r²SCAN gives the recoil ejection of AlO from the surface of initially clean Al(111) with 21.8 O atoms added per nm² (outward normal recoil on the AlO moiety as a whole, bridging ligands shared with neighbours included, surface coordination 4 Al-Al/3 Al-O/2 O-Al, Al 0.66 Å down from the highest atom, 0.83 nm² surface cell, 0 K) a mean length of its Al-Al bonds to the surface (before the kick) of 2.79 Å, a mean length of its Al-O bonds to the surface (before the kick) of 1.77 Å, a mean length of its O-Al bonds to the surface (before the kick) of 1.83 Å, a Al-O bond length within the group (before the kick) of 1.73 Å, a total Bader charge of the group (before the kick) of 0.76 e and a Bader charge of the kicked Al (before the kick) of 2.46 e. LAK on r2SCAN geometries predicts that an O atom (bonded to 4 In at 2.13 to 2.31 Å) in amorphous indium zinc oxide with an atomic In:Zn ratio of 5:1 (pristine structure from quench run 5) (remark: such values missed their lab check; a learned potential made the glass) has a quadrupole coupling C_Q of ¹⁷O of 3.25 MHz. PBE0-D3(BJ)/SMD//B3LYP-D4 gives the aqueous cleavage of the Si-Br bond of Si(SiH3)3-Br (a cluster model of silicon after a halogen's etch) by HO2⁻ (keeping its O-O bond) (3 additional explicit H₂O, etchant at 1 mol L⁻¹, associative reaction path) (remark: this method missed its lab check; no saddle was found, so a constrained structure stands in for it) a Gibbs energy of the first transition state relative to the separated reactants (Si-O forms, 25 °C) of 25.3 kJ/mol and a Gibbs energy of the second transition state relative to the separated reactants (Si-Br breaks, 25 °C) of -52.5 kJ/mol. r2SCAN+rVV10 on rev-vdW-DF2 geometries gives an ordered monolayer of the phosphonic acid C7H9O3P (R-PO(OH)2 → RPO3H* + ½ H2, R = benzyl) on bare W(110) (remark: not checked against measurements; a small difference, which magnifies errors) a reaction energy per added molecule (on going from 3.54 to 4.04 per nm², negative if favourable) of -3.5 eV and a reaction energy per added molecule (on going from 4.04 to 4.72 per nm², negative if favourable) of -2.6 eV. HSE06 on r2SCAN geometries predicts that an O atom (bonded to 4 In; 3.31 Å from the defect) at an O vacancy (charge +2; the missing O was bonded to 2 In and 1 Ga; nearest metals Ga at 2.0 Å, In at 2.5 Å, In at 3.0 Å, In at 3.2 Å and Ga at 3.4 Å) in amorphous indium gallium oxide with an atomic In:Ga ratio of 3:1 (remark: such values missed their lab check; a learned potential made the glass; includes a lasting rearrangement of the glass) has a quadrupole coupling C_Q of ¹⁷O of -1.63 MHz. optB86b-vdW gives parallel-stacked bilayer MgCl2 sliding from AbC AbC to AbC BcA (atomic planes listed from the bottom, A/B/C for anions and a/b/c for cations) (remark: not checked against measurements; this method probably binds layers somewhat too strongly) an interlayer binding energy (in AbC AbC stacking) of 15.86 meV/Å², a sliding barrier (out of AbC AbC stacking) of 10.37 meV per unit cell, a sliding barrier per area (out of AbC AbC stacking) of 0.910 meV/Å² and a sliding barrier (out of AbC BcA stacking) of 9.36 meV per unit cell. RPBE on r2SCAN+rVV10 geometries predicts that one Ta atom on free-standing monolayer 1H-MoS2 with two S vacancies, one in each face and as close as they can be, at 4% biaxial tension (remark: the same calculation in r2SCAN+rVV10 missed its lab check) has a binding energy (at its deepest site, against the free atom, positive if bound) of 6.30 eV, an energy relative to the free atom (at the transition state for passing through) of -4.34 eV, an energy relative to an adatom on the pristine sheet (at its deepest site) of -3.48 eV and an energy relative to an adatom on the pristine sheet (at the transition state for passing through) of -1.52 eV. transition-state theory with Eckart tunneling on PW6B95-D3(BJ)//ωB97X-D3(BJ) predicts that the homogeneous gas-phase protolytic reaction between ZrCl4 and HBr producing ZrBrCl3 and HCl (remark: the same calculation in ωB97M-V missed its lab check on rates) has a log10 of the rate constant in cm³ molecule⁻¹ s⁻¹ (100 °C, high-pressure limit) of -16.2, a log10 of the rate constant in cm³ molecule⁻¹ s⁻¹ (200 °C, high-pressure limit) of -15.4, a log10 of the rate constant in cm³ molecule⁻¹ s⁻¹ (300 °C, high-pressure limit) of -14.9 and a log10 of the rate constant in cm³ molecule⁻¹ s⁻¹ (400 °C, high-pressure limit) of -14.5. r2SCAN+rVV10 gives the reaction Si-H* + AlMe3 → Si-Me* + AlHMe2 (ligand's swap with surface hydrogen) on H:Si(100)-2×1 with both atoms of every dimer singly terminated (in-plane supercell area of 1.18 nm²) a change in the cell's outward dipole (at the transition state, from the surface before the step) of 0.12 e Å, a Hirshfeld charge of the reacting Si atom (at the transition state) of 0.13 e, a Hirshfeld charge of the reacting H atom (at the transition state) of -0.09 e, a Hirshfeld charge of the reacting Al atom (at the transition state) of 0.40 e, a Hirshfeld charge of the reacting C atom (at the transition state) of -0.21 e and a change in the cell's outward dipole (after the step, with any gaseous product gone, from the surface before the step) of 0.11 e Å. r²SCAN gives P on Si's site at the Si core of the 90° Shockley partial in SiC (F-43m) (Burgers vector 1/6⟨112⟩, line along ⟨110⟩, glide plane (111), core structure: glide set, with the double-period reconstruction, one defect per 12.3 Å of line) (remark: this method missed its lab check in Si) a binding energy to the dislocation (positive if they attract, charge +1) of 0.72 eV. harmonic transition-state theory on rev-vdW-DF2 gives CH3CH(CH2)CH3 elimination from surface-bound Al(CH3CH(CH2)CH3)2(CH2CHCH2), giving adsorbed Al(CH3CH(CH2)CH3)(CH2CHCH2) and adsorbed CH3CH(CH2)CH3, on NiAl(100) with Al termination (remark: this method missed its lab check on barriers) a log10 of the forward rate constant in s⁻¹ (200 °C) of 7.2, a log10 of the forward rate constant in s⁻¹ (300 °C) of 8.1, a log10 of the forward rate constant in s⁻¹ (400 °C) of 8.7, a log10 of the backward rate constant in s⁻¹ (300 °C, per site at unit coverages) of 2.7 and a log10 of the reaction probability per collision from the gas (300 °C) of 0.0. ωB97M-V//ωB97X-D3(BJ) gives the gas-phase dissociative ionization e⁻ + Pt(CO)3(PMe3) → Pt(CO)3 + PMe3⁺ + 2 e⁻ (remark: not checked against measurements) a thermochemical threshold energy at 0 K of 8.99 eV. r²SCAN gives an In atom (with a share of the trapped electrons; neighbours O at 2.06, 2.15 and 2.16 Å; nearest metal In at 2.87 Å; 1.28 Å from the defect) at an O vacancy with one H 4.0 Å away (charge -1; as H on metal; the missing O was bonded to 2 In and 2 Zn; the metals nearest to the vacant site are In at 1.3 Å, In at 1.7 Å, In at 2.8 Å, Zn at 3.8 Å and Ga at 3.8 Å) in amorphous InGaZnO_x (In/Ga/Zn molar ratio 3/1/2) (remark: a learned potential made the glass; metals trap two of the electrons, and in HSE06 such forms are almost never as stable as charge +1) a gain of s electrons in the atom's sphere (relative to the same atom without the defect) of 0.15. PBEsol on r2SCAN geometries gives vanadium incorporated on the Ti sublattice in titanium disilicide (No. 63) (remark: not checked against measurements) a solution energy (against bulk V and bulk Ti) of 0.90 eV. r²SCAN predicts that one Cl atom replacing one O atom in amorphous In-Ga-Zn oxide (In:Ga:Zn atomic ratio 2:3:1) (in place of an O atom that had two Ga neighbors at 1.85 and 2.02 Å and one In neighbor at 2.09 Å) (remark: a learned potential made the glass; not checked against measurements; one site in one model) has a Fermi level, counted upwards from the conduction band minimum, at which the ion takes two electrons and parts into a neutral O vacancy and a distant ion (charge +1) of 0.60 eV. HSE06 gives the point defect Ti_Zr in monoclinic zirconia (total magnetization (μB): 1 for q = +1, 0 for q = 0) (remark: the same atoms are lower as another defect; from an extrapolated curve; such values missed their lab check) a relaxation energy (charge +1, from the geometry of charge 0) of 1.14 eV and a Huang Rhys factor (charge +1, from the geometry of charge 0) of 28.